DFT results

Sc2Si2O7 in P21/c by r²SCAN (remark: doubtful) => electron effective mass 3.38 m_0
CsRbTe in P4/nmm by GGA-PBEsol => elastic constant C44 4.48 GPa, Poisson's ratio from the Hill-averaged bulk and shear moduli 0.321, polycrystalline longitudinal sound velocity 2.278 km s⁻¹, transverse acoustic velocity v_T in polycrystalline form 1.169 km s⁻¹, Debye temperature from elastic constants 103.7 K
Ti4MnSe8 in R-3m, Pb atom occupying a Ti lattice site (site 2 of 2), 1 in 16 by r²SCAN => unit cell dimension a 7.285 Å, c-axis lattice parameter 19.11 Å, average bond length at the dopant site (6 nearest neighbors) 2.869 Å, relative change in mean atomic volume 2.658 %
HfZrMoIr in F-43m by r²SCAN+SOC => electronic density of states near the Fermi level (within about 0.4 eV) 0.749 states/eV per atom